| Crystal | Symmetry | Case | Method | Total spin population on the Al atoms [electrons] | Total spin population on the C atoms [electrons] | Total spin population on the La atoms [electrons] | Total spin population on the O atoms [electrons] |
|---|---|---|---|---|---|---|---|
| alpha-alumina | R-3c | nearest-neighbor La(Al)–C(O) pair, charge state -1, total spin 1/2, approximate point group C1 | r2SCAN on HSE06 geometries | 0.02 | 0.74 | 0.10 | 0.14 |